According to mBEEF, ScZrZn (P4/nmm) (remark: doubtful: the cell isn't fully relaxed) has a DOS near EF (about ±0.2 eV) of 0.896 states/eV per atom.

At the PBEsol level, RbK3N4F2 (Cm, no. 8) (at 5 GPa) shows a DOS near EF (about ±0.2 eV) of 0.394 states/eV per atom.

According to LDA, Sc2ZrIn (P4/mmm, no. 123) (-2% biaxial strain in the (001) plane) has a DOS near EF (about ±0.2 eV) of 1.010 states/eV per atom, an average vF of 2.507 10⁵ m/s and a ⟨σ∥⟩ (tension positive) of -1.413 GPa.

At the SOGGA level, GaSb4P2As3 (Imm2, no. 44) shows a DOS near EF (about ±0.2 eV) of 0.326 states/eV per atom.

According to PBEsol, Co2HfGa (P4/mmm, no. 123) has a DOS near EF (about ±0.2 eV) of 0.795 states/eV per atom and an average vF of 2.622 10⁵ m/s.

At the r2SCAN level, Pd3Pt (I4/mmm, no. 139) (on the lattice of Rh3Pt) shows a DOS near EF (about ±0.2 eV) of 1.820 states/eV per atom, an average vF of 2.895 10⁵ m/s, a direction-averaged Drude plasma frequency of 7.212 eV, a basal-plane Drude plasma energy ħω_p of 7.394 eV, a free-carrier plasma energy in the c direction of 6.832 eV and a bulk resistivity × MFP, directional mean of 4.403 10⁻¹⁶ Ω m².

According to HSE06, PtCdAg2 (P4mm, no. 99) has a DOS near EF (about ±0.2 eV) of 0.241 states/eV per atom and an average vF of 11.85 10⁵ m/s.

According to HSE06, Y2ZrN3 (P-3m1, no. 164) (at 4 GPa) has a DOS near EF (about ±0.2 eV) of 0.159 states/eV per atom.

At the HSE06 level, Nb3Mo3Al2 (Pmm2, no. 25) shows a DOS near EF (about ±0.2 eV) of 0.735 states/eV per atom.

At the PBEsol level, CaYRu2Si2 (P4mm, no. 99) shows a DOS near EF (about ±0.2 eV) of 0.603 states/eV per atom, a Hill shear modulus of 55.28 GPa, a Hill-averaged Young's modulus of 138.5 GPa, an elastic stiffness c11 of 213.9 GPa, an elastic stiffness c12 of 76.06 GPa and an elastic stiffness c13 of 52.22 GPa.

According to LDA, NbAuAl (I4mm, no. 107) has a DOS near EF (about ±0.2 eV) of 0.568 states/eV per atom, an average vF of 3.794 10⁵ m/s and an energy relative to the P63/mmc phase of -11.23 meV per atom.

At the HSE06 level, La2Ir2Zn (Immm, no. 71) shows a DOS near EF (about ±0.2 eV) of 0.517 states/eV per atom.

According to AM05, Mn4Fe2GeSi (P-4m2) (at 16 GPa) (remark: doubtful) has a DOS near EF (about ±0.2 eV) of 0.424 states/eV per atom, a spin polarization ratio near the Fermi energy of 61.37 % and a maximum local spin moment of 2.333 μ_B.

At the SCAN+rVV10 level, CaPdAg4 (F-43m, no. 216) shows a DOS near EF (about ±0.2 eV) of 0.250 states/eV per atom.

At the vdW-DF-C09 level, Y4Au3Li (P4/mmm, no. 123) (+2.4% biaxial strain in the (001) plane, other dimensions held) shows a DOS near EF (about ±0.2 eV) of 0.695 states/eV per atom, an elastic strain energy of 14.06 meV per atom and a ⟨σ∥⟩ (tension positive) of 3.904 GPa.

According to LAK, B35 FeGe has a DOS near EF (about ±0.2 eV) of 0.464 states/eV per atom, a spin polarization ratio near the Fermi energy of -3.07 % and a maximum local spin moment of 2.558 μ_B. Measurements on FeGe (P6/mmm) find an ordered moment of 1.67 μB (hexagonal, for Fe, 4.2 K).